Calculated properties

We ran DFT (r2SCAN) on Ga2Hf2Y (P4/mbm, #127) and found that its lightness in the CIE L*a*b* color space is 71, its a* (CIELAB colour) is 2, its CIELAB b* (+ yellow, − blue) is 3 and its CIELAB chroma C* is 3.
We ran DFT (r2SCAN) on Mg8Pd (I4/mmm) and found that its lightness in the CIE L*a*b* color space is 94, its a* (CIELAB colour) is -1, its CIELAB b* (+ yellow, − blue) is 0.00 and its CIELAB chroma C* is 1.
We ran DFT (r2SCAN) on Nb2Fe3Al (P63/mmc) and found that its lightness in the CIE L*a*b* color space is 80, its a* (CIELAB colour) is 0.00, its CIELAB b* (+ yellow, − blue) is 0.00 and its CIELAB chroma C* is 0.00.
When In2Ni4N (I4/mmm, #139) is calculated with DFT (r2SCAN), the lightness in the CIE L*a*b* color space is 72, the a* (CIELAB colour) is 5, the CIELAB b* (+ yellow, − blue) is -2 and the CIELAB chroma C* is 6.
We ran DFT (r2SCAN) on Zn2Cu5Mg (Immm, #71) and found that its lightness in the CIE L*a*b* color space is 89, its a* (CIELAB colour) is -1, its CIELAB b* (+ yellow, − blue) is 11 and its CIELAB chroma C* is 11.
When In5Y4Ca (P4/mmm, #123) is calculated with DFT (r2SCAN), the lightness in the CIE L*a*b* color space is 82, the a* (CIELAB colour) is -1, the CIELAB b* (+ yellow, − blue) is -2 and the CIELAB chroma C* is 2.
We ran DFT (r2SCAN) on Zn2CuSc3 (Cmmm, #65) and found that its lightness in the CIE L*a*b* color space is 72, its a* (CIELAB colour) is 1, its CIELAB b* (+ yellow, − blue) is 1 and its CIELAB chroma C* is 1.
When YNiPdSi2 (I-4m2) is calculated with DFT (r2SCAN), the lightness in the CIE L*a*b* color space is 72, the a* (CIELAB colour) is 7, the CIELAB b* (+ yellow, − blue) is 5 and the CIELAB chroma C* is 9.
We ran DFT (r2SCAN) on Sc6Ni2Ag (Immm) and found that its lightness in the CIE L*a*b* color space is 77, its a* (CIELAB colour) is 0.00, its CIELAB b* (+ yellow, − blue) is 3 and its CIELAB chroma C* is 3.
When In3Cu (P2_1/m, #11) is calculated with DFT (r2SCAN), the lightness in the CIE L*a*b* color space is 94, the a* (CIELAB colour) is 0.00, the CIELAB b* (+ yellow, − blue) is -1 and the CIELAB chroma C* is 1.
When AgNiTi (I4mm, #107) is calculated with DFT (r2SCAN), the lightness in the CIE L*a*b* color space is 77, the a* (CIELAB colour) is -4, the CIELAB b* (+ yellow, − blue) is -3 and the CIELAB chroma C* is 5.
We ran DFT (r2SCAN) on InMgY2 (P4/mmm, #123) and found that its lightness in the CIE L*a*b* color space is 79, its a* (CIELAB colour) is 0.00, its CIELAB b* (+ yellow, − blue) is 3 and its CIELAB chroma C* is 3.
When Ti5Sn3O (P63/mcm) is calculated with DFT (r2SCAN), the lightness in the CIE L*a*b* color space is 75, the a* (CIELAB colour) is 2, the CIELAB b* (+ yellow, − blue) is 2 and the CIELAB chroma C* is 3.
We ran DFT (r2SCAN) on Ga2Zn4Mg (P-1, #2) and found that its lightness in the CIE L*a*b* color space is 91, its a* (CIELAB colour) is -1, its CIELAB b* (+ yellow, − blue) is 0.00 and its CIELAB chroma C* is 1.
We ran DFT (r2SCAN) on Ir4Y2GeSi3 (P-4m2, #115) and found that its lightness in the CIE L*a*b* color space is 76, its a* (CIELAB colour) is 1, its CIELAB b* (+ yellow, − blue) is 6 and its CIELAB chroma C* is 6.
When Mo3WTe4S4 (P-6m2, #187) is calculated with r2SCAN+rVV10, the lightness in the CIE L*a*b* color space is 71, the a* (CIELAB colour) is 2, the CIELAB b* (+ yellow, − blue) is 0.00 and the CIELAB chroma C* is 2.
We ran DFT (r2SCAN) on Pd3Ga2 (R-3m) and found that its lightness in the CIE L*a*b* color space is 80, its a* (CIELAB colour) is 5, its CIELAB b* (+ yellow, − blue) is 15 and its CIELAB chroma C* is 16.
We ran DFT (r2SCAN) on Pa3Ni4Si4 (Immm) and found that its lightness in the CIE L*a*b* color space is 78, its a* (CIELAB colour) is -2, its CIELAB b* (+ yellow, − blue) is 7 and its CIELAB chroma C* is 8.
We ran DFT (r2SCAN) on Co3Ge2 (P-6m2, #187) and found that its lightness in the CIE L*a*b* color space is 76, its a* (CIELAB colour) is 0.00, its CIELAB b* (+ yellow, − blue) is 3 and its CIELAB chroma C* is 3.
When IrSc2Ge3 (Cm, #8) is calculated with DFT (r2SCAN), the lightness in the CIE L*a*b* color space is 79, the a* (CIELAB colour) is 1, the CIELAB b* (+ yellow, − blue) is 1 and the CIELAB chroma C* is 1.
When AlGa4Au3Sr2 (P-4m2, #115) is calculated with DFT (r2SCAN), the lightness in the CIE L*a*b* color space is 83, the a* (CIELAB colour) is -6, the CIELAB b* (+ yellow, − blue) is 7 and the CIELAB chroma C* is 10.
We ran DFT (r2SCAN) on Cr2LaC2 (Fddd, #70) and found that its lightness in the CIE L*a*b* color space is 73, its a* (CIELAB colour) is 4, its CIELAB b* (+ yellow, − blue) is 6 and its CIELAB chroma C* is 7.
When Ga3Pd2Sc2 (C2/m, #12) is calculated with DFT (r2SCAN), the lightness in the CIE L*a*b* color space is 77, the a* (CIELAB colour) is 2, the CIELAB b* (+ yellow, − blue) is 5 and the CIELAB chroma C* is 6.
We ran DFT (r2SCAN) on Sn4AuAg3La2 (P-4m2, #115) and found that its lightness in the CIE L*a*b* color space is 78, its a* (CIELAB colour) is 0.00, its CIELAB b* (+ yellow, − blue) is 0.00 and its CIELAB chroma C* is 0.00.